Within PBEsol, scandium indium nitride (Sc3In2N5) in No. 166 (-1.2% strain applied along the [0001] axis) is found to have an orientationally averaged effective hole mass (harmonic average) of 0.397 mₑ, a strain energy of 1.840 meV/atom and a longitudinal stress in uniaxial tension (+) or compression (−) of -3.964 GPa.
beta-quartz germanium oxide was studied in AM05 (remark: doubtful), where its orientationally averaged effective hole mass (harmonic average) equals 3.528 mₑ.
CdPTe3 in No. 148 was studied in rev-vdW-DF2, where its orientationally averaged effective hole mass (harmonic average) equals 0.366 mₑ.
Within LDA, scandium thallium molybdenum oxide (ScTlMo2O8) in No. 164 (+1.2% strain applied along the [0001] axis) (remark: doubtful) is found to have an orientationally averaged effective hole mass (harmonic average) of 1.671 mₑ.